DFT results

We ran HSE on ordered In0.2Al0.8N (space group Pna2_1) and found that its atomic volume is 11.2 Å³ per atom.
We ran r²SCAN on TlF3 (space group R-3c) and found that its ρ is 6.92 g cm⁻³, its decomposition energy ΔEd (compound minus competing phases) is 37 meV per atom and its atomisation energy per atom is 3.12 eV per atom. Measurements on TlF3 (Pnma) find a density of 8.65 g/cm³ (298 K).